[r2SCAN+SOC] SnIn2Cu4Au in Pmm2, No. 25: electronic density of states near the Fermi level (within about 0.4 eV) = 0.355 states/eV per atom
[WC] Ti2VAlC2 in P3m1, on the lattice of Ti2NbAlC2: electronic density of states near the Fermi level (within about 0.4 eV) = 0.404 states/eV per atom
[SCAN+rVV10] WC-type VN in P-6m2, No. 187: electronic density of states near the Fermi level (within about 0.4 eV) = 0.190 states/eV per atom
[DFT (PBEsol)] NbNS in P21/c: electronic density of states near the Fermi level (within about 0.4 eV) = 0.352 states/eV per atom
[HSE06 hybrid DFT] Sc3Hf2ZrP6 in C2/m: electronic density of states near the Fermi level (within about 0.4 eV) = 0.295 states/eV per atom, excess enthalpy over a mechanical mixture of R-3m ScHfP2 and R-3m ScZrP2 = -0.50 meV per atom
[LDA+SOC] GeP2 in Pa-3, No. 205, at a pressure of 4 GPa: electronic density of states near the Fermi level (within about 0.4 eV) = 0.242 states/eV per atom
[DFT (PBEsol)] V2ZrO in Cmmm, No. 65: electronic density of states near the Fermi level (within about 0.4 eV) = 1.006 states/eV per atom, spin polarization ratio near the Fermi energy = 2.37 %, maximum zone-centre vibrational frequency of the computational cell = 523.5 cm^-1, highest spin moment of any atom = 0.145 μ_B
[LDA (VWN)] post-perovskite RuCaO3 (remark: doubtful: a missing or small moment may come from starting with too little spin, or none): electronic density of states near the Fermi level (within about 0.4 eV) = 0.705 states/eV per atom
[optPBE-vdW] Pd2VTa in P4mm, No. 99: electronic density of states near the Fermi level (within about 0.4 eV) = 0.918 states/eV per atom, excess enthalpy over a mechanical mixture of P4/nmm TaPd and P4/nmm VPd = 8.532 meV per atom
[r2SCAN+SOC] Pb2SnIr3 in R32, No. 155: electronic density of states near the Fermi level (within about 0.4 eV) = 0.558 states/eV per atom, excess enthalpy over a mechanical mixture of P63/mmc IrSn and P63/mmc IrPb = 2.639 meV per atom
[DFT-LDA] ordered WTiS3.5Se0.5 in P3m1, No. 156, (0001) in-plane biaxial strain of -1.5%: electronic density of states near the Fermi level (within about 0.4 eV) = 0.286 states/eV per atom
[DFT (PBEsol)] VAlCl6 in R-3, No. 148: electronic density of states near the Fermi level (within about 0.4 eV) = 0.447 states/eV per atom, spin polarization ratio near the Fermi energy = 100 %, shear modulus (VRH average) = 32.56 GPa, E_Hill = 76.73 GPa, maximum zone-centre vibrational frequency of the computational cell = 333.2 cm^-1, highest spin moment of any atom = 1.787 μ_B